{"formula": "bare Mo(110)", "case": "tris(tert-butoxy)(hydroxy)silane adsorbed, 1.12 nm² cell", "xc": "transition-state theory on rev-vdW-DF2//r2SCAN+rVV10", "remark": "this method missed its lab check on desorption; crowded by its periodic images; the adsorbed molecule has a nearly broken bond", "Arrhenius activation energy of molecular desorption (250 °C) [eV]": 1.63, "log10 of the rate constant of molecular desorption in s⁻¹ (150 °C)": 1.0, "log10 of the rate constant of molecular desorption in s⁻¹ (250 °C)": 4.8, "log10 of the rate constant of molecular desorption in s⁻¹ (350 °C)": 7.3, "log10 of the rate constant of molecular desorption in s⁻¹ (450 °C)": 9.1}
{"formula": "SiO2(101) (α-cristobalite, 4.9 single silanols/nm²)", "case": "band of the wag of CH2 bonded to two C (one mode per cell) at the reacting site after the step O-H* + Si(nPr)Cl3 → O-Si(nPr)Cl2* + HCl, 1.6 nm² surface cell", "xc": "r2SCAN+rVV10", "remark": "the product may have lower forms", "share of the named motion in the band [%]": 65}
{"formula": "amorphous In-Ga-Zn oxide (In:Ga:Zn = 4:1:1)", "case": "Ga atom (bonded to 5 O at 1.88 to 2.00 Å), defect-free, quenched sample 2", "xc": "r2SCAN with semicore states", "remark": "such values missed their lab check; a learned potential made the glass", "quadrupole coupling C_Q of ⁷¹Ga [MHz]": 8.1}
{"formula": "ferroelectric LiNbO3", "sg": "#161", "case": "interstitial Mo (Mo_i), Δμ_i = 0 for all elements, relative to the elemental phases", "xc": "hybrid DFT (HSE06)", "remark": "a lower state may be missing; an unsure finite-size correction; the guest may have taken a host atom's site; a hybrid suits this metal reservoir poorly; not checked against measurements", "formation energy with Fermi level in mid gap [eV]": -2.25, "most stable charge with Fermi level in mid gap [e]": 6, "formation energy with Fermi level at valence band top (charge +6) [eV]": -17.94}
{"formula": "gaseous Zn(CH2Ph)Cl", "case": "name: (benzyl)chlorozinc", "xc": "ωB97X-D3(BJ)", "Hirshfeld charge on the Zn atom [e]": 0.51, "Hirshfeld charge on the benzyl ligand [e]": -0.19, "Hirshfeld charge on the Cl atom [e]": -0.32}
{"formula": "surface-fluorinated α-Al2O3(0001), 15.3 F nm⁻²", "case": "reaction Al(TMEDA)* + 3 F* → Al vacancy + AlF3(TMEDA)(g) (TMEDA = tetramethylethylenediamine) at a top Al atom (originally bonded to 3 O and 3 F), 1.37 nm² supercell", "xc": "HSE06-D3(BJ)//r2SCAN+rVV10", "remark": "not checked against measurements; a state may be metastable", "desorption energy of the etch product [eV]": 2.84}
{"formula": "a-InGaZnO4 model prepared by cooling at 270 K/ps", "case": "Ga atom (bonded to 5 O; to 4 O without the defect; 3.33 Å from the defect) at an O vacancy (charge +2; the missing O was bonded to 1 Ga and 2 Zn; nearest metals Zn at 2.2 Å, Zn at 2.4 Å, Ga at 2.5 Å, Ga at 2.7 Å and Ga at 2.7 Å)", "xc": "DFT (r2SCAN)", "remark": "such values missed their lab check; a learned potential made the glass; includes a lasting rearrangement of the glass", "quadrupole coupling C_Q of ⁷¹Ga [MHz]": 27.7, "field-gradient asymmetry η": 0.77}
{"formula": "bare (100) face of TiN vs. amorphous SiO2 with 4.1 OH per nm²", "case": "initial uptake of RuO4 after the inhibitor butyl(dimethylamino)dimethylsilane (100 Pa; a layer with a one-molecule gap in each cell wherever it stays), partial pressure of the precursor: 10 Pa", "xc": "transition-state theory on optB88-vdW//r2SCAN+rVV10 (no better than guessing on published processes)", "remark": "r2SCAN+rVV10 missed its lab check on sticking probabilities; first steps on ideal surfaces, not a film's selectivity; one patch of a glass that a learned potential made; the limits are for a further step that takes 1 s or no time; the slab has a lower form; this approach missed its lab check on selectivity; uptake on SiO2 may be too high; uptake on TiN(100) may be too high", "lower limit of log10 of the uptake rate on TiN(100) over that on SiO2 (350 °C)": 7.7, "upper limit of log10 of the uptake rate on TiN(100) over that on SiO2 (350 °C)": 9.6}
{"formula": "amorphous In-Ga-Zn-O (In:Ga:Zn = 4:2:3)", "case": "O atom (bonded to 3 In and 1 Ga; 2.50 Å from the defect) at interstitial H (charge +1; as a hydroxyl; nearest metals Ga at 2.4 Å, Zn at 2.5 Å, In at 2.5 Å, Zn at 2.7 Å and In at 2.7 Å)", "xc": "HSE06 on r2SCAN geometries", "remark": "such values missed their lab check; a learned potential made the glass; the sign means little, as η is near 1", "quadrupole coupling C_Q of ¹⁷O [MHz]": -3.08}
{"formula": "I⁻ + GaF⁺ ion-pair channel of gas-phase GaFI under electron impact", "xc": "r2SCAN-D4//ωB97X-D3(BJ)", "remark": "not checked against measurements", "thermochemical threshold energy at 0 K [eV]": 8.46}
{"formula": "monoclinic HfO2", "sg": "#14", "case": "La-on-Hf substitution adjacent to a vacant O site (La_Hf–Va_O), charge 0, spin 1/2, on the O site with 3 Hf at a mean 2.08 Å, about C1 symmetry, nucleus: O with 3 Hf at 2.08 to 2.13 Å and 1 La at 3.13 Å, 2.13 Å from the atom with the most spin", "xc": "r2SCAN on HSE06 geometries", "remark": "in a test radical the isotropic part was over 25% off the all-electron value", "isotropic ¹⁷O hyperfine coupling a [MHz]": -9.33, "axial ¹⁷O hyperfine coupling b (A∥ = a + 2b) [MHz]": -2.36}
{"formula": "antipolar orthorhombic (Pbca) ZrO2", "case": "clamped to the polar phase's (001) plane at -3% biaxial strain, in its own lowest orientation", "xc": "DFT-LDA", "remark": "not checked against measurements", "shortest edge of the pseudocubic cell [Å]": 4.866, "middle edge of the pseudocubic cell [Å]": 5.057, "longest edge of the pseudocubic cell [Å]": 5.255}
{"formula": "aqueous Si(OSiH3)2Cl-OSiH3 + HF2⁻ reaction (Si–O cleavage, SiO2 cluster model)", "case": "1 M etchant, 3 more waters treated explicitly, associative channel", "xc": "r2SCAN-D4/SMD//B3LYP-D4", "remark": "this method missed its lab check", "Gibbs energy barrier at 25 °C (largest rise from the reactants or any minimum reached first) [kJ/mol]": 46.7, "log10 of the Eyring rate per bond in s⁻¹ (25 °C, 1 mol/L of etchant)": 4.6}
{"formula": "YWC2", "sg": "Pnma", "case": "r2SCAN structure, axes b < a < c", "xc": "r2SCAN + Boltzmann transport with a constant mean free path", "remark": "this method missed its lab check; the mean Hall coefficient's sign depends on the scattering that is assumed; the bands' parts of the mean Hall coefficient nearly cancel, so unequal scattering could change even its sign; so anisotropic that a polycrystal's value can lie far from the mean", "ordinary weak-field Hall coefficient at 295 K (negative if electron-like) (field along a) [×10⁻¹⁰ m³/C]": 0.279, "ordinary weak-field Hall coefficient at 295 K (negative if electron-like) (field along b) [×10⁻¹⁰ m³/C]": -11.9, "ordinary weak-field Hall coefficient at 295 K (negative if electron-like) (field along c) [×10⁻¹⁰ m³/C]": 5.87, "ordinary weak-field Hall coefficient at 295 K (negative if electron-like) (averaged over directions) [×10⁻¹⁰ m³/C]": -1.91}
{"formula": "tetragonal P42/nmc Hf0.5Zr0.5O2 with Sn substituting 6.25% of the cations", "case": "fully relaxed, single Hf15Zr15Sn2O64 SQS", "xc": "DFT (r2SCAN)", "remark": "not checked against measurements; the tetragonal cell is distorted, and is tetragonal only on average", "mean optical permittivity": 4.84}
{"formula": "oxygen-containing Σ75 asymmetric boundary (3 -4 0)/(2 -11 10) (52.2° misorientation) in RuAl (CsCl type)", "case": "minimum-energy arrangement found, solute density 4.5 atoms nm⁻²", "xc": "LAK + Landauer transport", "remark": "the same calculation in r2SCAN missed its lab check on pure metals' clean boundaries; the solute changed the boundary's structure; a lower structure may exist; without spin, though a magnetic state lies lower", "specific resistance added to the clean boundary's [fΩ m²]": 0.91, "specific resistance [fΩ m²]": 2.32, "mean electron reflection probability (incident from the (3 -4 0) grain) [%]": 75.8, "mean electron reflection probability (incident from the (2 -11 10) grain) [%]": 75.9, "Landauer conductance per area [×10¹⁵ S/m²]": 0.3271}